First-principles data

[PBE+D3(BJ)] TiSn2NbS8 in P3m1, trigonal, substitutional As impurity at the S site (site 2 of 8), dopant: As, 4.17%: near-Fermi-level density of states (DOS, window half-width ≈ 0.4 eV) = 0.279 states/eV per atom
[optB88-vdW] HfZrTiN3 in P3m1, trigonal, substitutional Sn impurity at the Hf site, substitution level 1/4: near-Fermi-level density of states (DOS, window half-width ≈ 0.4 eV) = 0.359 states/eV per atom
[PBEsol] HfZrMo4 in F-43m, cubic, substitutional W impurity at the Mo site, dopant: W, 6.25%: near-Fermi-level density of states (DOS, window half-width ≈ 0.4 eV) = 0.583 states/eV per atom
[r2SCAN] Ca2CuAl7 in P4mm, tetragonal: near-Fermi-level density of states (DOS, window half-width ≈ 0.4 eV) = 0.241 states/eV per atom
[GFN1-xTB (tight binding)] silicon carbide in Imm2, orthorhombic: near-Fermi-level density of states (DOS, window half-width ≈ 0.4 eV) = 0.212 states/eV per atom
[MS2] Hf3ZrC2N2 in Pmm2, orthorhombic, substitutional O impurity at the N site (next to 6 Hf), dopant: O, 12.5%: near-Fermi-level density of states (DOS, window half-width ≈ 0.4 eV) = 0.225 states/eV per atom
[PBE] shandite Co3In2S2 (remark: doubtful): near-Fermi-level density of states (DOS, window half-width ≈ 0.4 eV) = 0.723 states/eV per atom
[LDA] hexagonal nickel nitride, neutral N self-interstitial, 24-atom supercell: near-Fermi-level density of states (DOS, window half-width ≈ 0.4 eV) = 0.611 states/eV per atom